Nb₆O in C2/m, No. 12, F_{O} defect, 1 in 4 by r2SCAN -> substitution energy 2.15 eV
Zn8S3Te5 in Pm, Cu substituting for Zn (site 6 of 8), 1 in 16 by PBEsol+D3(BJ) (remark: doubtful: it includes the strain energy of another functional's geometry) -> substitution energy 0.90 eV
Sc₅As₂Se₂ in Cmce, No. 64, Y_{Sc} defect (next to 4 As and 2 Se), 1 in 20 by r2SCAN -> substitution energy 0.46 eV
Au₃Pd₁₂Sb in P4/mmm, No. 123, In_{Au} defect (site 1 of 2), 1 in 6 by r2SCAN (remark: doubtful) -> substitution energy -1.84 eV
Al₃Cu₂ in P-3m1, No. 164, Ni_{Cu} defect, 1 in 12 by SevenNet-l3i5 (machine-learned potential) -> substitution energy -1.22 eV
Cu3Au-type Pt₃V, Cr_{V} defect, 1 in 8 by PBEsol -> substitution energy 0.64 eV
PtIr₃Ca₂Si₄ in C222, No. 21, Al_{Si} defect (site 2 of 3), 1 in 12 by r2SCAN -> substitution energy -0.11 eV
wurtzite ZnSe in P6₃mc, No. 186, Ag_{Zn} defect, 1 in 18 by HSE06 (remark: doubtful: it includes the strain energy of another functional's geometry) -> substitution energy 2.54 eV
ZrHf₃S₃Se₅ in P1, No. 1, Br_{Se} defect (site 1 of 5), 1 in 10 by rev-vdW-DF2 -> substitution energy -0.37 eV
Ca2MgRh4As3 in P-4m2, Bi substituting for As (4-fold site), 1 in 12 by HSE06 -> substitution energy -0.05 eV
B2 RuV in Pm-3m, No. 221, Bi_{Ru} defect, 1 in 16 by PET-OMat-S (machine-learned potential) -> substitution energy 3.45 eV
AlZnNO in Pca2₁, No. 29, As_{N} defect, 1 in 8 by PET-OMat-S (machine-learned potential) -> substitution energy 3.65 eV
CuLaCaSe₂Te in Cmcm, No. 63, Zn_{Cu} defect, 1 in 6 by PET-OMAD-S (machine-learned potential) -> substitution energy 0.10 eV
NbSe2 in P63/mmc, Sb substituting for Se (site 2 of 2), 1 in 32 by PET-MAD-S 1.6 (machine-learned potential) (remark: doubtful: it includes the strain energy of another functional's geometry) -> substitution energy 1.89 eV
MoK₂O₂S₂ in C2/c, No. 15, Sb_{S} defect, 1 in 8 by HSE06 (remark: doubtful: it includes the strain energy of another functional's geometry) -> substitution energy 3.13 eV
Cs₂GeAs₂ in Ibam, No. 72, S_{As} defect, 1 in 12 by PBEsol -> substitution energy -0.48 eV